Simulation summary

With DD-RSH-CAM, we obtain for interstitial N in α-SrCN2 (Pnma) a (+/0) thermodynamic transition level above the valence band edge of 3.03 eV, a (+/0) thermodynamic transition level below the conduction band edge of 3.37 eV, a (0/−) thermodynamic transition level above the valence band edge of 3.93 eV, a (0/−) thermodynamic transition level below the conduction band edge of 2.47 eV, a (−/2−) thermodynamic transition level above the valence band edge of 4.93 eV and a (−/2−) thermodynamic transition level below the conduction band edge of 1.46 eV.

With r2SCAN+rVV10 with HSE06 band edges, we obtain for a F-on-S substitution (F_S) in InSbS (C2/m) (in the growth limit that most favours this defect) (remark: further charges may be stable) an energy of formation for net charge +1 with the electron chemical potential at the VBM of 0.45 eV, an energy of formation for net charge 0 with the electron chemical potential at the VBM of 1.35 eV, an energy of formation for net charge -1 with the electron chemical potential at the VBM of 2.21 eV, an energy of formation for net charge -2 with the electron chemical potential at the VBM of 4.02 eV and an energy of formation for net charge -3 with the electron chemical potential at the VBM of 5.34 eV.

Calculations on a neutral Nb vacancy (V_Nb) in TaNb2O6 (P4_2/mnm) (Nb-rich chemical potentials) with r2SCAN yield an unrelaxed formation energy E_f of 4.87 eV.

Calculations on a random substitutional alloy of Co2Mn0.25Ti0.75Sn (Fm-3m) with r2SCAN yield a mean absolute spin magnetic moment within Co atomic spheres of 1.18 μ_B, a mean absolute spin magnetic moment within Ti atomic spheres of 0.29 μ_B and a mean absolute spin magnetic moment within Mn atomic spheres of 3.61 μ_B.